reaction Mo(C6H6)2(g) + Si2Cl6(g) + 3 H2(g) → MoSi2(s) + 2 C6H6(g) + 6 HCl(g) by rev-vdW-DF2 (remark: this method missed its lab check, putting depositions too far uphill) -> reaction energy from total electronic energies 1.44 eV, Gibbs free energy of reaction at 200 °C and 1 bar partial pressure of each gas -0.74 eV, Gibbs free energy of reaction at 300 °C and 1 bar partial pressure of each gas -1.19 eV, Gibbs free energy of reaction at 400 °C and 1 bar partial pressure of each gas -1.63 eV
aniline adsorbed on bare TiN(100), coverage 0.86 per nm², intact by r2SCAN+rVV10 -> deformation energy of the surface 0.08 eV, deformation energy of the adsorbate 0.04 eV, interaction energy of the strained adsorbate and surface in the distortion/interaction analysis -1.47 eV, nonlocal dispersion contribution to the adsorption energy -0.57 eV
the aqueous cleavage of the Hf-O bond of Hf(OH)3-OAl(OH)2(H2O) (a cluster model of doped or mixed HfO2) by H3PO4, 3 further explicit waters, etchant at 1 mol/L, a path on which the metal first binds the new group by ωB97M-V/SMD//B3LYP-D4 (remark: this method missed its lab check; no saddle was found, so a constrained structure stands in for it; includes the metal's uptake of water; the metal may hold too few waters; forms with a further bridge, which can be much lower, were left out) -> ΔE‡_el (separated reactants → TS1, Hf-O bond formation) -114.9 kJ/mol
the reaction cyclo[BBB]* → BBB* on Ir(211) by harmonic transition-state theory on optB88-vdW//rev-vdW-DF2 (remark: the same calculation in rev-vdW-DF2 missed its lab check on barriers; no saddle, as the path falls straight to the products) -> log₁₀ of the forward rate constant kf (s⁻¹) at 200 °C 13.0, log₁₀ of the forward rate constant kf (s⁻¹) at 300 °C 13.1, log₁₀ of the forward rate constant kf (s⁻¹) at 400 °C 13.1, common logarithm of the rate constant of the back reaction in s⁻¹ at 300 °C 6.9
a-SiO2 with an OH site density of 4.1 sites/nm², HfCl4 adsorbed on a full inhibitor layer of (dimethylamino)trimethylsilane (bound by SiMe3(NMe2) + H* → SiC3H9* + C2H7N; 2.8 per nm²), surface cell area 1.45 nm², p = 10 Pa by transition-state theory on HSE06-D3(BJ)//r2SCAN+rVV10 (remark: not checked against measurements; one patch of a glass that a learned potential made; the slab has a lower form; with estimated vibrations) -> log10 θeq of the intact molecule at 250 °C, neglecting reactions -7.0
rupture of the Si–O bond of the HSQ model compound SiH2(OSiH3)–OSiH3 by the OH⁻ anion in aqueous media, extra explicit waters: 3, etchant: 1 M, mechanism: associative by ωB97M-V/SMD//B3LYP-D4 (remark: this method missed its lab check) -> Gibbs free energy of association of the separated reactants into the reactant complex at 25 °C 38.5 kJ/mol, ΔG_TS1 referenced to the separate reactants (Si–O bond making and H transfer, T = 25 °C) 40.1 kJ/mol, Gibbs free energy change for forming the intermediate adduct from the separated reactants at 25 °C -2.1 kJ/mol, G_rel(TS2) at 25 °C (Si–O bond rupture, isolated reactants = 0) 16.6 kJ/mol, ΔG of the product complex vs. separated reactants (25 °C) -8.4 kJ/mol
O vacancy binding two H atoms in amorphous In-Ga-Zn-O (In:Ga:Zn = 1:1:4), average over sites by DFT-HSE06 (remark: a learned potential made the glass; not checked against measurements; the RPA puts such levels lower in energy) -> charge-state transition level (0/2+) under the CBM -0.42 eV, thermodynamic transition level ε(+2/0) measured downwards from the CBM, after any downhill hop in each charge state -0.34 eV
amorphous form of InGaZnO4, In atom (bonded to 6 O at 2.07 to 2.33 Å), melt-quench model no. 1, without defects by DFT-r2SCAN (remark: such values missed their lab check, which had only other elements; a learned potential made the glass) -> ¹¹⁵In quadrupolar coupling constant C_Q 282 MHz, EFG asymmetry parameter η 0.50
Y on Mo's site in free-standing monolayer 2H-MoSe2 by rev-vdW-DF2 (remark: a further charge may be stable) -> equilibrium charge state at midgap -1 e
pair of neutral Ge and Xe atoms in vacuum, most stable electronic state found within the spin-unrestricted approach by scalar-relativistic r2SCAN -> excess of α over β electrons at an interatomic distance of 1.5 Å 2, excess of α over β electrons at an interatomic distance of 1.6 Å 2, excess of α over β electrons at an interatomic distance of 1.8 Å 2, excess of α over β electrons at an interatomic distance of 2 Å 2, excess of α over β electrons at an interatomic distance of 2.2 Å 2, excess of α over β electrons at an interatomic distance of 2.4 Å 2
SiF3N(CH3)2 adsorbed on Si-terminated IrSi(011) (axes b < a < c) by r2SCAN+rVV10//rev-vdW-DF2 (remark: the same calculation in rev-vdW-DF2 missed its lab check) -> binding energy to the surface (negative if bound) -1.27 eV, formation energy with respect to gaseous CH4, NH3, SiH4, HF and H2 -3.92 eV
gaseous MnI(CO)4, name: tetracarbonyliodomanganese by ωB97M-V//ωB97X-D3(BJ) -> Mn 3d character of the excess-electron orbital in the relaxed anion 55 %, C 2p character of the excess-electron orbital in the relaxed anion 19 %, O 2p character of the excess-electron orbital in the relaxed anion 9 %, I 5p character of the excess-electron orbital in the relaxed anion 8 %, C 2s character of the excess-electron orbital in the relaxed anion 6 %, residual weight of the relaxed anion's extra-electron orbital after projecting out the occupied free-atom shells 4 %
freestanding HfO2 membrane with (010) faces and 6 cation layers, derived from the polar oIII polymorph (Pca2_1), c-axis polarization, 2 NH3 added to each side of the slab, in-plane cell area 26 Å² by r2SCAN+rVV10 (remark: not checked against measurements) -> mean cation–NH2 bond distance for 1-fold coordinated NH2 at the surface 2.15 Å, mean net Bader charge of NH2 attached to 1 cation at the surface -0.62 e, mean cation–NH3 bond distance for 1-fold coordinated NH3 at the surface 2.32 Å, mean net Bader charge of NH3 attached to 1 cation at the surface 0.05 e, mean bond distance from surface O to its 2 nearest-neighbor cations 2.03 Å, average Bader charge of surface O_2c -1.28 e
amorphous silicon oxycarbide with 9% C and no H (modelled as Si42C10O64), one CO2 molecule, at one cell's bottleneck, in a ring of 9 Si and 9 O atoms, centred 2.43 Å from the nearest atom of the undisturbed glass, closest contact C to O 2.52 Å by r2SCAN+rVV10 (remark: the glass is a bond-switching model; for the intact gas, which may also react with the glass) -> hop length 5.8 Å, maximum net host-atom displacement Δr_max for the jump 0.2 Å, single-hop migration barrier from the shallower site (coarser settings) 0.33 eV, hopping barrier for that one jump from its deeper minimum, using coarser settings 0.61 eV
a-TiO2 with an OH site density of 4.1 sites/nm², reaction C2H5O* + H2O → EtOH + OH* at a full inhibitor layer of ethanol (bound by EtOH + OH* → C2H5O* + H2O; 4.1 per nm²), surface cell area 1.46 nm², p = 10 Pa by transition-state theory on optB88-vdW//r2SCAN+rVV10 (remark: r2SCAN+rVV10 missed its lab check on layers' densities and losses; one patch of a glass that a learned potential made; the loss may only thin the layer) -> log10(net TOF / s⁻¹) at 150 °C, without competing reactions -0.3, log10(net TOF / s⁻¹) at 250 °C, without competing reactions 0.2, log10(net TOF / s⁻¹) at 350 °C, without competing reactions 0.3, log10(net TOF / s⁻¹) at 450 °C, without competing reactions 0.4
NH2/NH-terminated amorphous Si3N4 (4.3 NH2/nm², 4.3 NH/nm²), H2O adsorbed on a full inhibitor layer of acetic acid (bound by AcOH + NH2* → C2H3O2* + NH3; 4.3 per nm²), lateral cell area: 1.16 nm² by r2SCAN+rVV10 (remark: one patch of a glass that a learned potential made; the slab has a lower form) -> shortest hydrogen–oxygen distance, from the molecule to the surface 1.79 Å, shortest oxygen–hydrogen distance, from the molecule to the surface 2.08 Å, shortest hydrogen–nitrogen distance, from the molecule to the surface 2.18 Å, net Bader charge of the adsorbed molecule -0.01 e
OsSi (space group Pm-3m), interstitial N by DFT-PBEsol (remark: not checked against measurements) -> formation energy above that of the most favorable N site, at the Os-rich extreme where the formation energy of a native defect falls to zero 2.14 eV, formation energy above that of the most favorable N site, at the Si-rich extreme where the formation energy of a native defect falls to zero 2.11 eV, formation energy above that of the most favorable N site, for chemical potentials at the middle of their allowed range 1.00 eV
gaseous ZnH(NEt2), name: (diethylamido)hydridozinc by ωB97M-V//ωB97X-D3(BJ) (remark: not checked against measurements; the ion is at best metastable) -> AEA -0.38 eV, vertical photodetachment energy of the anion 0.66 eV
cubic GaP, Ti substitutional on Ga (TiGa), most stable geometry for each charge state by DFT-HSE06 (remark: not checked against measurements) -> formation energy change ΔE_form of the defect in charge state 0 for a -1.5% hydrostatic change in cell volume 50 meV, formation energy change ΔE_form of the defect in charge state 0 for a +1.5% hydrostatic change in cell volume -48 meV, ΔEf at -2% biaxial strain in the (001) plane, lowest-energy defect orientation, q = 0 15 meV, ΔEf at +2% biaxial strain in the (001) plane, lowest-energy defect orientation, q = 0 -116 meV, formation enthalpy change of the defect in charge state 0 with uniaxial loading along [110] to -1% strain, preferred orientation 5 meV, formation enthalpy change of the defect in charge state 0 with uniaxial loading along [110] to +1% strain, preferred orientation -26 meV
4H-SiC (space group P63mc), Al migration by the interstitial mechanism, path: the lowest for long-range travel within one plane, charge +3 by DFT-r2SCAN (remark: not checked against measurements) -> activation barrier for hopping 2.46 eV, migration volume ΔVm = ∂Em/∂P 1.4 Å³, biaxial strain sensitivity of the activation energy for migration, (001) plane, tension positive 70 meV/%, smallest signed change in migration barrier per unit tensile strain over all orientations, uniaxial stress along [100] -3 meV/%, maximum strain derivative of the migration barrier over orientations, uniaxial stress along [100] (tensile strain positive) 63 meV/%
Pb2ZrTiO6 (space group R3m), W substitutional on Pb (WPb), lattice site of multiplicity 3 and Wyckoff letter a, bonded to 9 O, bond lengths averaging 2.77 Å by DD-RSH-CAM (remark: spin-orbit coupling matters here, and is left out; less sure for a partly filled d or f shell; a charge may not be stable) -> charge-state transition level (3+/4+) referenced to the VBM 2.80 eV, charge-state transition level (3+/4+) under the CBM 1.59 eV, charge-state transition level (2+/3+) referenced to the VBM 2.98 eV, charge-state transition level (2+/3+) under the CBM 1.41 eV
gas-phase reaction Cr(PF3)6 → Cr(PF3)5 + PF3 by ωB97M(2)//PBE0-D3(BJ) (remark: this method missed its lab check) -> bond-breaking enthalpy at 298 K 227.1 kJ/mol
corundum (Al2O3), complex formed by a Hf substitutional on Al and a native O interstitial (Hf_{Al}–O_{i}), q = +1, point group C1 by PBEsol at r2SCAN's lattice -> d(O–O) at the defect 1.420 Å
the reaction Ta((CH3)3CN)(N(CH3)2)3* → Ta((CH3)3CN)(CH3NCH2)(N(CH3)2)2* + H* on Si-terminated TaSi2(10-12) by harmonic transition-state theory on rev-vdW-DF2 (remark: this method missed its lab check on barriers) -> log₁₀ of the forward rate constant kf (s⁻¹) at 200 °C 1.4, log₁₀ of the forward rate constant kf (s⁻¹) at 300 °C 3.3, log₁₀ of the forward rate constant kf (s⁻¹) at 400 °C 4.7, base-10 logarithm of the per-site reverse rate constant in s⁻¹ at 300 °C and unit coverages 0.6, log10 of the reaction probability per incident gas molecule at 300 °C -0.2
an adlayer of Cp on Mo(321), 1.67 nm² cell by rev-vdW-DF2 (remark: a forced packing, past saturation) -> work function at an adsorbate density of 4.8 nm⁻² 3.73 eV, mean net charge per adsorbate from Bader analysis, coverage 4.8 per nm² -0.84 e, work function at an adsorbate density of 5.4 nm⁻² 4.08 eV, mean net charge per adsorbate from Bader analysis, coverage 5.4 per nm² -0.74 e
bare Ru(0001), C atom (bonded to 3 H and Si; one of 3 alike) of intact adsorbed SiMe3F, coverage 0.99 per nm² by RPBE ΔSCF on r2SCAN+rVV10 geometries (remark: its lab check passed, but had no case like this; at best metastable, as a reacted form is lower) -> carbon 1s electron binding energy below the Fermi level after calibration against a single experimental peak 284.13 eV
zinc blende GaN doped with 8.33% Y on the cation sites, zero external stress, random alloy modelled by one Ga44Y4N48 SQS by r2SCAN+rVV10 -> ECN of Ga 4.0, mean bond length around Ga 1.953 Å, ECN of Y 4.0, mean bond length around Y 2.196 Å, ECN of N 3.9, mean bond length around N 1.961 Å
B1 MgO, Hf substitutional on Mg (HfMg) by DFT-HSE06 -> full width at half maximum of the emission band at 300 K for hole capture at charge +1 0.79 eV
polar orthorhombic (Pca21) ZrO2 with Mg on 3.12% of the cation sites and compensating vacancies on 1.56% of the O sites, clamped to the polar phase's (111) plane at +1% biaxial strain, in its own lowest orientation, one quasi-random Zr31MgO63 cell by DFT-PBEsol (remark: not checked against measurements) -> minimum pseudocubic lattice parameter 5.073 Å, pseudocubic lattice parameter bpc, with apc ≤ bpc ≤ cpc 5.093 Å, longest pseudocubic lattice parameter 5.273 Å
eta-MgZn2 (space group P63/mmc), r2SCAN structure by DFT-PBEsol -> ρλ along the a axis at constant λ 14.3 ×10⁻¹⁶ Ω m², resistivity–mean free path product for transport along c, constant-λ approximation 14.5 ×10⁻¹⁶ Ω m², constant-mean-free-path ρλ (harmonic mean over the three principal axes) 14.4 ×10⁻¹⁶ Ω m²
Y-doped wurtzite Al0.83Sc0.17N with Y on 16.7% of cation sites, stress-free, Al32Sc8Y8N48 SQS supercell, one configuration, monodomain by DFT-r2SCAN (remark: not checked against measurements) -> elastic modulus C11 276 GPa, elastic modulus C12 141 GPa, elastic modulus C13 123 GPa, elastic modulus C33 225 GPa, elastic modulus C44 89 GPa
diamond cubic Si, complex formed by the F interstitial and the F interstitial (F_{i}–F_{i}), most stable geometry for each charge state by DFT-HSE06 (remark: the pair may not be bound; a charge isn't stable at this strain) -> Fermi level above EV at which the stable charge state changes between +2 and 0, for a hydrostatic volume change of -1.5% -0.040 eV, thermodynamic transition level +2/0 above the valence band edge for -2% biaxial strain on (001), in the most stable defect orientation -0.227 eV, thermodynamic transition level +2/0 above the valence band edge for +2% biaxial strain on (001), in the most stable defect orientation -0.189 eV, defect level E(+2/0) − Ev in the most stable orientation, uniaxially stressed along [110] to -1% strain -0.070 eV, defect level E(+2/0) − Ev in the most stable orientation, uniaxially stressed along [110] to +1% strain -0.053 eV